DFT results

crystal	symmetry	system	theory	remark	result
LiB6C	Amm2	-	r2SCAN with spin–orbit coupling	-	undoped conductivity over relaxation time (900 K) 0.00054 ×10¹⁸ per Ω m s
CuAu-ordered In$_{0.5}$Ga$_{0.5}$P	P$\bar{4}$m2	calculated at 300 K	r2SCAN	-	frequency below which heat is carried (50%) 60 cm-1; frequency below which heat is carried (90%) 101 cm-1
Ca$_{2}$Sb	I4/mmm	calculated at 600 K	r2SCAN+rVV10	-	lattice thermal conductivity (a) 2.0 W/(m K); lattice thermal conductivity (b) 2.0 W/(m K); lattice thermal conductivity (c) 1.5 W/(m K)
AlGeP	P3m1	-	r2SCAN	signs depend on the cell's orientation	ions' part of the Pockels coefficient (r33) -1.08 pm/V; ions' part of the Pockels coefficient (r13) 0.01 pm/V; ions' part of the Pockels coefficient (r51) 0.13 pm/V; ions' part of the Pockels coefficient (r22) 0.26 pm/V